Computed values

compound	system	theory	remark	result
slab of Pca2_1 Hf0.5Zr0.5O2(001) in contact on both sides with the Si face of short-circuited MoSi2(001) electrodes	8 cation planes thick, ordered alloy, tetragonal MoSi2 strained to fit the film, abrupt single-domain model, polarization counted from cubic fluorite, at the interface that the polarization points toward	r2SCAN+rVV10	not checked against measurements; the film reconstructed here	areal density of contacts from the film's Hf to the electrode's Si 7.6 per nm²; shortest length of contacts from the film's Hf to the electrode's Si 2.72 Å; mean length of contacts from the film's Hf to the electrode's Si 2.91 Å; areal density of contacts from the film's Zr to the electrode's Mo 1.9 per nm²; shortest length of contacts from the film's Zr to the electrode's Mo 3.40 Å; mean length of contacts from the film's Zr to the electrode's Mo 3.40 Å
slab of Pca2_1 Hf0.5Zr0.5O2(001) in contact on both sides with the Si face of short-circuited WSi2(001) electrodes	8 cation planes thick, ordered alloy, tetragonal WSi2 strained to fit the film, abrupt single-domain model, polarization counted from cubic fluorite, at the interface that the polarization points away from	r2SCAN+rVV10	not checked against measurements	areal density of contacts from the film's Hf to the electrode's Si 3.8 per nm²; shortest length of contacts from the film's Hf to the electrode's Si 2.77 Å; mean length of contacts from the film's Hf to the electrode's Si 3.07 Å; areal density of contacts from the film's Zr to the electrode's Si 7.6 per nm²; shortest length of contacts from the film's Zr to the electrode's Si 2.85 Å; mean length of contacts from the film's Zr to the electrode's Si 3.23 Å